DFT results

rMS-RPBEl predicts that MnAuAg (I4mm, No. 107) has a net magnetic moment of 1.38 μB per atom.

PBEsol predicts that Ti3Fe2Co (Cm, No. 8) has a mean distance from the Ti site to its 8 nearest neighbours of 2.589 Å.

PBEsol predicts that HfRuRhIn (P-43m, No. 215) (+1.5% biaxial strain in the (111) plane) has a volume of 16.5 Å³ per atom.

PET-OMat-S (machine-learned potential) predicts that Ru2FeNiAl4 (P4mm, No. 99) has a bulk modulus of 171 GPa.

r²SCAN+rVV10 predicts that Mo3MnSe8 (R-3m, No. 166) has a calculated band gap of 0.00 eV.

r²SCAN predicts that AuPd5Sn6 (P-3m1, No. 164) has a density of states within about 0.4 eV of the Fermi level of 0.386 states/eV per atom.

r²SCAN predicts that Pt5InGe (P4/mmm, No. 123) has a bulk modulus of 211 GPa.

PBEsol+SOC gives Nb2Ag (Cmmm) a density of states within about 0.2 eV of the Fermi level of 0.913 states/eV per atom.

PBEsol predicts that Zn3SeTe2 (I-4m2) has an elastic Debye temperature of 237.0 K.

PBE0-1/3 predicts that SrHOBr (C2/m, No. 12) has a calculated smallest direct gap of 7.137 eV.

r²SCAN predicts that ZnWO4 (P2/c, No. 13) (+2% biaxial strain in the (010) plane) (remark: doubtful) has a hole mass (harmonic mean over directions) of 1.619 m_e.

r²SCAN gives Sc2AsSb (P63/mmc) an elastic constant C33 of 140.6 GPa, an elastic constant C44 of 68.78 GPa, a Poisson's ratio (Hill average) of 0.242, a longitudinal speed of sound in a polycrystal of 5.343 km/s, a transverse speed of sound in a polycrystal of 3.117 km/s and an elastic Debye temperature of 361.3 K.